crystal  space group  theory  result
CaMgAu2Ga2  P-3m1  r2SCAN  EFG Vzz (Ca) -0.87 ×10²¹ V/m²; calcium electric field gradient (EFG) asymmetry parameter 0.00; absolute value of eQV_zz/h at the calcium nucleus 0.858 MHz; maximum calcium nuclear quadrupole resonance (NQR) frequency 0.184 MHz; EFG Vzz (Mg) 0.55 ×10²¹ V/m²; magnesium electric field gradient (EFG) asymmetry parameter 0.00
PbIn2Te2Se2  Cccm  r2SCAN+rVV10  EFG Vzz (Te) -20.6 ×10²¹ V/m²; tellurium electric field gradient (EFG) asymmetry parameter 0.75; EFG Vzz (Se) -16.0 ×10²¹ V/m²; selenium electric field gradient (EFG) asymmetry parameter 0.84
Sc4MgC2Sb  P-6m2  r2SCAN  EFG Vzz (Sb) -34.8 ×10²¹ V/m²; antimony electric field gradient (EFG) asymmetry parameter 0.00; absolute value of eQV_zz/h at the antimony nucleus 457 MHz; maximum antimony nuclear quadrupole resonance (NQR) frequency 137 MHz
Nb2Ru2In  Cmcm  r2SCAN  EFG Vzz (In) 7.30 ×10²¹ V/m²; indium electric field gradient (EFG) asymmetry parameter 0.68; absolute value of eQV_zz/h at the indium nucleus 136 MHz; maximum indium nuclear quadrupole resonance (NQR) frequency 21.9 MHz
BaCaNiF7  P21/c  r2SCAN+U  EFG Vzz (Ba) 7.93 ×10²¹ V/m²; barium electric field gradient (EFG) asymmetry parameter 0.38; absolute value of eQV_zz/h at the barium nucleus 45.2 MHz; maximum barium nuclear quadrupole resonance (NQR) frequency 23.2 MHz; EFG Vzz (Ca) 2.97 ×10²¹ V/m²; calcium electric field gradient (EFG) asymmetry parameter 0.24
CrPuS3  Pnma  r2SCAN  EFG Vzz (Cr) -2.60 ×10²¹ V/m²; chromium electric field gradient (EFG) asymmetry parameter 0.65; absolute value of eQV_zz/h at the chromium nucleus 9.42 MHz; maximum chromium nuclear quadrupole resonance (NQR) frequency 5.03 MHz
FePdAl2  P4/mmm  r2SCAN  EFG Vzz (Fe) 3.50 ×10²¹ V/m²; iron electric field gradient (EFG) asymmetry parameter 0.00; EFG Vzz (Pd) -2.07 ×10²¹ V/m²; palladium electric field gradient (EFG) asymmetry parameter 0.00; absolute value of eQV_zz/h at the palladium nucleus 33.1 MHz; maximum palladium nuclear quadrupole resonance (NQR) frequency 9.92 MHz
Ca3ScRh8  R3m  r2SCAN  EFG Vzz (Sc) -0.25 ×10²¹ V/m²; scandium electric field gradient (EFG) asymmetry parameter 0.00; absolute value of eQV_zz/h at the scandium nucleus 1.35 MHz; maximum scandium nuclear quadrupole resonance (NQR) frequency 0.288 MHz